compound, symmetry, system, method, remark, result, observed
tetragonal Ca5Se4Te, I4/m, (001)-plane biaxial strain: -3%, PET-OMAD-S+D3(BJ) (machine-learned potential), -, mean atomic volume 23.9 A^3/atom, -
ScTiRuFe, F-43m, -, r²SCAN, doubtful, mean atomic volume 14.9 A^3/atom, -
cubic AlCoMnRu, F-43m, -, LDA, -, DOS within ~0.2 eV of E_F 0.919 states/eV per atom; average electron speed at the Fermi level 1.270 10⁵ m/s; spin polarization near the Fermi level 94.98 %; largest local spin magnetic moment μ_spin 2.532 Bohr magnetons, -
chalcopyrite silver indium sulfide, -, (001)-plane biaxial strain: -3%, r²SCAN, -, cell length a 5.715 angstrom; unit-cell parameter c 11.84 angstrom; ρ_calc 4.925 g/cm3; mean NN distance 2.490 angstrom; shortest center-to-vertex distance in the S coordination polyhedron 2.475 angstrom; longest S–X distance (X = first-shell neighbor) 2.535 angstrom, "unstrained AgInS2 (chalcopyrite, I-42d): density 4.97 g/cm³; unstrained AgInS2 (chalcopyrite, L.T., I-42d): a = 5.828, c = 11.19 Å (298 K)"
rhombohedral GaLaPd2, R-3m, with the lattice vectors of LaNi2Ga, HSE06, -, calculated E_gap 0.00 eV, -
rhombohedral GePb3Si6, R3m, -, r²SCAN, -, ρ_calc 5.534 g/cm3; mean NN distance 2.476 angstrom; cell length a 4.164 angstrom; unit-cell parameter c 51.73 angstrom; mean Pb-site bond distance (CN = 4) 2.639 angstrom, -
V3Ni, Pm-3n, -, r²SCAN+rVV10, -, DOS within ~0.2 eV of E_F 1.380 states/eV per atom, -
orthorhombic Ge2IrRu, Pmc2_1, -, SevenNet-l3i5 (machine-learned potential), -, Hill shear modulus 55.14 GPa; E_VRH 150.9 GPa; Poisson's ratio (Hill) 0.368; longitudinal acoustic velocity (polycrystalline average) 4.720 km s⁻¹; transverse elastic wave velocity in the polycrystal 2.157 km s⁻¹; elastic Debye temperature θ_D 291.2 K, -
cubic FeMn2Sn, F-43m, -, PET-OMat-S (machine-learned potential), -, heat of formation 0.10 eV per atom, -
hexagonal C2PSnTa4, P-6m2, -, HSE06, -, mean atomic volume 14.5 A^3/atom, -
tetragonal As4MgSn2Zn, I-4, (100)-plane biaxial strain: -1%, LC-ωPBE, -, calculated E_gap 5.49 eV, -
orthorhombic As4MgNa2Rb2Zn3, Fmm2, -, vdW-DF2, -, heat of formation -0.50 eV per atom, -
monoclinic Al2InP2Sb, Cm, +2.4% uniaxial deformation along [100], PBEsol, -, calculated min. direct gap 0.921 eV, -
tetragonal CaSe2Sn, P4/mmm, -, HSE06, doubtful, mixing energy relative to SnSe and CaSe in the Fm-3m structure 0.959 meV per atom, -
rhombohedral AgIPbSe, R3m, -, r²SCAN, doubtful, harmonic mean of the directional hole effective masses 0.438 m_e, -
inverse Heusler AlFeMn2, F-43m, -, HSE06, doubtful, bulk modulus 87 GPa, -